DFT results

## [NbO(C3H2O4)(C3H3O4)(H2O)2](aq), distorted pentagonal bipyramidal, singlet, ligand bound by 4 carboxyl O, protonated at carboxyl O; ligand, in any protonation state: malonate
ωB97M-V/SMD//B3LYP-D4 with no outer waters results
smallest Wiberg bond index for carboxy O atoms bound to Nb: 0.38
maximum bond order (Wiberg) between Nb and a coordinated carboxyl O: 0.61
Nb–O(oxo) Wiberg bond order: 1.96
minimum niobium–water Wiberg bond index: 0.21
highest WBI among the Nb–H2O bonds: 0.34

## initially bare diamond(100), with symmetric dimers (2×1), after adsorbing 7.9 HCl per nm², removal of one surface atom as CCl(g), A = 1.01 nm² per surface cell
RPBE//r2SCAN+rVV10 results
remark: not checked against measurements; an upper bound; r2SCAN+rVV10's magnetism here may be an artefact
removal energy of the most easily removed site found, with surface species providing any ligands: 7.81 eV

## hexagonal TaN (tantalum mononitride) in P-62m, carbon trapped by the tantalum vacancy, lowest-energy Ta site, C with 1 N neighbours, host N atoms displaced from their ideal lattice positions
r2SCAN+rVV10 on rescaled r2SCAN geometries results
remark: not checked against measurements; the lowest interstitial has a host atom off its site, which may take a high barrier to reach; in the undisturbed crystal it would dissolve less, bind to vacancies much more strongly and perhaps move faster; includes the vacancy's move to another kind of site; a site further from the vacancy may bind it more
ZPE-uncorrected E_bind(C_i–vacancy) with attraction taken as positive: -0.69 eV
E_b(C–vacancy) for interstitial C (positive = bound, incl. r²SCAN ZPE): -0.68 eV

## CoAl in Pm-3m, randomly placed Al atoms on Co sites, 11.8 per 100 lattice sites, or 24% of the Co sites, begun with parallel moments, atoms at rest, averaged over directions
r2SCAN + Kubo-Greenwood on PBEsol geometries results
remark: functionals differ widely on it; this functional tends to overestimate metals' moments
spin-resolved residual resistivity for spin aligned with the starting magnetization: 71 micro-ohm cm
residual resistivity ρ_↓ of the spin channel antiparallel to the initial magnetic moments: 340 micro-ohm cm

## rutile stannic oxide, Ru replacing Sn, charge 0, spin 1, about D2h symmetry, nucleus: O with 1 Ru at 1.99 Å and 2 Sn at 2.10 Å, 1.99 Å from the atom with the most spin, mean of 2 alike
DD-PBE0 on HSE06 geometries results
¹⁷O hyperfine coupling (A_xx + A_yy + A_zz)/3: -0.79 MHz
anisotropic part b of the ¹⁷O hyperfine interaction (A∥ = a_iso + 2b): -4.86 MHz
¹⁷O C_Q: 6.45 MHz
spin density integrated over the atom's Voronoi cell: 0.088 electrons

## N2H4* → NH2NH* + H* on Mo(110) already carrying 2.9 × 10¹⁴ (CH3)3CN/cm², lateral cell area: 1.75 nm²
r2SCAN+rVV10//rev-vdW-DF2 results
remark: the same calculation in rev-vdW-DF2 missed its lab check on clean surfaces' barriers; any barrier to entering the layer is left out
E_TS relative to the gas-phase reactant: -0.68 eV

## Cl on O's site in amorphous In-Ga-Zn oxide (In:Ga:Zn = 5:1:3), charge +1, as a chloride ion, with Cl bonded to Zn at 2.57 Å, In at 2.60 Å, In at 2.73 Å, In at 2.77 Å
r2SCAN results
remark: a learned potential made the glass
harmonic wavenumber of the highest localised defect vibration (host immobilised): 253 1/cm
Bader effective charge of that Cl: -0.69 e

## ordered Hf0.5Zr0.5O2 in Pc, F replacing O neighboring Ti replacing Hf, polar orthorhombic phase, Hf and Zr in alternate (001) planes, charge +2, spin 1/2, on the O site with 1 Hf and 2 Zr at a mean 2.11 Å, about C1 symmetry, nucleus: O with 1 Ti at 1.88 Å, 1 Zr at 2.28 Å and 1 Hf at 2.53 Å, 2.22 Å from the atom with the most spin
r2SCAN on HSE06 geometries results
remark: in a test radical the isotropic part was over 25% off the all-electron value
¹⁷O hyperfine coupling (A_xx + A_yy + A_zz)/3: -68.1 MHz
anisotropic part b of the ¹⁷O hyperfine interaction (A∥ = a_iso + 2b): -62.3 MHz

## β-Si3N4(0001) with 6.0 OH and 6.0 NH per nm², recoil ejection of H from the surface, kick along the outward normal to the H atom, which has 1 H-N bond to the surface and lies 0.69 Å below the highest atom, 1.50 nm² cell at 0 K
r2SCAN results
initial length of the H–N bond to the surface: 1.02 Å
net Bader charge of the kicked hydrogen atom prior to recoil: 0.48 e
average Bader charge on the bonded N neighbours prior to recoil: -2.00 e

## Zr-site-substituted BaZrO3 in the perovskite structure (4 Sn per 8 f.u.), one SQS realization, zero-stress geometry, s.g. P42/mmc
HSE06 on r2SCAN+rVV10 geometries results
remark: not checked against measurements
calculated VBM–CBM gap: 4.65 eV

## aqueous-phase oxidation of SiH2(GeH3)-GeH3 (a model cluster for SiGe) with Br2 at the Si-Ge bond, etchant conc. 1 M, single-step oxidation, 3 added explicit H₂O
ωB97M-V/C-PCM//B3LYP-D4 results
remark: this method missed its lab check; the change with temperature is unreliable; ωB97M-V's barriers for Ge and SiGe are far above those from measured etch rates
log10(k_Eyring/s⁻¹) per bond at 80 °C with 1 mol/L etchant: -6.7

## In2O3 in the amorphous state, O atom (bonded to 3 In; 3.08 Å from the defect) at an O vacancy with one H 3.3 Å away (charge -1; as H on metal; the missing O was bonded to 3 In; the metals nearest to the vacant site are In at 1.4 Å, In at 1.9 Å, In at 2.3 Å, In at 3.1 Å and In at 3.8 Å)
r2SCAN results
remark: not checked against measurements; a learned potential made the glass; metals trap two of the electrons, and in HSE06 such forms are almost never as stable as charge +1; without the cell's charged background, about 0.2 eV higher per unit of positive charge; with the core hole its sign may differ
O 1s BE shift (initial state only) vs. mean O BE of the defect-free film: -0.64 eV
initial-state ΔBE(O 1s) vs. the same atom without the defect: -0.03 eV